First-principles data

cesium strontium uranium selenide (Cs₃Sr₂USe₆) (C2/m), temperature: 600 K / r²SCAN+rVV10 / median free path (heat carriers): 11 nm / median speed (heat carriers): 1.6 km/s / median lifetime (heat carriers): 6.2 ps
Ga₂SeS₂ (Imm2) / DFT-r2SCAN / rms displacement along one axis at 298 K (Ga): 0.102 Å / rms displacement along one axis at 298 K (Se): 0.114 Å / rms displacement along one axis at 298 K (S): 0.100 Å